Computed values

Co$_4$Mn$_2$SbSi (space group R-3m, rhombohedral) by rVV10 => electronic density of states near the Fermi level (within about 0.2 eV) 0.322 states/eV per atom, spin polarization near the Fermi level 63.35 %, maximum atom-resolved spin moment 3.184 Bohr magnetons
AlCd$_7$ (space group P4/mmm, tetragonal) by RPBE => electronic density of states near the Fermi level (within about 0.2 eV) 0.347 states/eV per atom
Ga$_2$LiNi (space group Fm-3m, cubic) by DFT (LDA) => electronic density of states near the Fermi level (within about 0.2 eV) 0.228 states/eV per atom, mean Fermi velocity ⟨v$_F$⟩ 10.10 10⁵ m/s, Hill shear modulus 53.82 GPa, Young's modulus E in the Hill approximation 140.2 GPa, c$_{11}$ 143.8 GPa, c$_{12}$ 105.2 GPa
MnP-type WP (space group Pnma), +1% uniaxial strain along [100] by LDA (VWN) => electronic density of states near the Fermi level (within about 0.2 eV) 0.438 states/eV per atom
CNTa$_2$ (space group P3m1, trigonal) by DFT-r2SCAN => electronic density of states near the Fermi level (within about 0.2 eV) 0.524 states/eV per atom, mean Fermi velocity ⟨v$_F$⟩ 3.656 10⁵ m/s
CoV$_2$ (space group Fm-3m, cubic) by TPSS => electronic density of states near the Fermi level (within about 0.2 eV) 1.726 states/eV per atom, mean Fermi velocity ⟨v$_F$⟩ 2.344 10⁵ m/s
CGeSi$_2$ (space group P3m1, trigonal) by DFT-r2SCAN => electronic density of states near the Fermi level (within about 0.2 eV) 0.229 states/eV per atom
HfN$_3$NbZr (space group I4mm, tetragonal), +2% biaxial strain in the (001) plane by DFT-r2SCAN => electronic density of states near the Fermi level (within about 0.2 eV) 0.362 states/eV per atom, E$_{strained}$ − E$_{unstrained}$ 18.24 meV per atom, average in-plane normal stress (+ tensile, − compressive) 12.34 GPa
Hf3Co3Ge2Si (space group P-62m), on the lattice of Ti3Co3Ge2Si by DFT-PBE => electronic density of states near the Fermi level (within about 0.2 eV) 0.636 states/eV per atom
NbSi$_4$TiV$_2$ (space group Pmmm, orthorhombic) by DFT-r2SCAN => electronic density of states near the Fermi level (within about 0.2 eV) 0.621 states/eV per atom
IrOsSe$_4$ (space group P2/m, monoclinic), at 3 GPa by rVV10 => electronic density of states near the Fermi level (within about 0.2 eV) 0.948 states/eV per atom
KO$_2$SSb (space group P4mm, tetragonal), +4.5% shear strain between [001] and [110] by DFT-PBE (remark: doubtful) => electronic density of states near the Fermi level (within about 0.2 eV) 0.298 states/eV per atom
CuGaSSe (space group P3m1, trigonal), -0.5% biaxial strain in the (11-20) plane by PBE+D3 => electronic density of states near the Fermi level (within about 0.2 eV) 0.258 states/eV per atom, mean Fermi velocity ⟨v$_F$⟩ 2.404 10⁵ m/s
GdNi$_5$ (space group P6/mmm, hexagonal), -3% uniaxial strain along [11-20] by DFT-PBEsol => electronic density of states near the Fermi level (within about 0.2 eV) 1.097 states/eV per atom, spin polarization near the Fermi level -12.80 %, maximum atom-resolved spin moment 6.861 Bohr magnetons, E$_{strained}$ − E$_{unstrained}$ 7.482 meV per atom, tension-positive uniaxial stress -6.148 GPa
Ru$_3$SiSnY (space group P-6m2, hexagonal), +2.4% biaxial strain in the (0001) plane by DFT-PBE => electronic density of states near the Fermi level (within about 0.2 eV) 1.012 states/eV per atom, spin polarization near the Fermi level -15.20 %, maximum atom-resolved spin moment 0.175 Bohr magnetons, E$_{strained}$ − E$_{unstrained}$ 13.60 meV per atom, average in-plane normal stress (+ tensile, − compressive) 4.648 GPa
Ge$_2$PbSi (space group Pmm2, orthorhombic) by DFT (LDA) => electronic density of states near the Fermi level (within about 0.2 eV) 0.042 states/eV per atom
Cl$_2$P$_2$SbV (space group P-6m2, hexagonal) by DFT-PBE => electronic density of states near the Fermi level (within about 0.2 eV) 0.505 states/eV per atom, spin polarization near the Fermi level -3.67 %
LaAgO3 (space group Pm-3m) by DFT-PBE (remark: doubtful) => electronic density of states near the Fermi level (within about 0.2 eV) 0.177 states/eV per atom
AlCu (space group Pm-3m) by DFT-PBE => electronic density of states near the Fermi level (within about 0.2 eV) 0.339 states/eV per atom, mean Fermi velocity ⟨v$_F$⟩ 8.909 10⁵ m/s
ordered Ge$_{0.5}$Sn$_{0.5}$C (space group R3m, rhombohedral) by DFT-PBE => electronic density of states near the Fermi level (within about 0.2 eV) 0.063 states/eV per atom
B2 RuZr by DFT-r2SCAN => electronic density of states near the Fermi level (within about 0.2 eV) 0.251 states/eV per atom, mean Fermi velocity ⟨v$_F$⟩ 6.772 10⁵ m/s, direction-averaged Drude plasma frequency 4.726 eV, direction-averaged ρλ 17.78 10⁻¹⁶ Ω m²
β′-AgZn (space group Pm-3m), +2.25% shear strain between [001] and [110] by LDA+SOC => electronic density of states near the Fermi level (within about 0.2 eV) 0.242 states/eV per atom, mean Fermi velocity ⟨v$_F$⟩ 14.14 10⁵ m/s
B19 TiPd (space group Pmma) by DFT-r2SCAN => electronic density of states near the Fermi level (within about 0.2 eV) 1.035 states/eV per atom, mean Fermi velocity ⟨v$_F$⟩ 3.174 10⁵ m/s
BaO$_6$Sc$_2$Sn (space group P4/mmm, tetragonal) by DFT-PBEsol => electronic density of states near the Fermi level (within about 0.2 eV) 0.703 states/eV per atom